{"compound": "CaBiO₂Cl", "space_group": "P2₁/m", "system": "(010) surface, film thickness 8.2 Å", "method": "DFT-HSE06", "calculated minimum direct energy gap [eV]": 4.407}
{"compound": "Ir₂CuZn₅", "space_group": "I4/mmm", "system": "neutral iridium antisite on the copper site (Ir(Cu)), simulation box of 32 atoms", "method": "vdW-DF-C09", "density of electronic states g(E) within roughly 0.4 eV on either side of the Fermi level [states/eV per atom]": 0.337}
{"compound": "uranium arsenide (UAs)", "space_group": "Pm-3m", "system": "(110) surface, film thickness 7.3 Å", "method": "HSEsol", "workfunction [eV]": 3.95}
{"compound": "MnPt₃O₈", "space_group": "R-3m", "method": "DFT-HSE06", "remark": "not the ground state", "magnetic moment [μ_B/atom]": 0.25}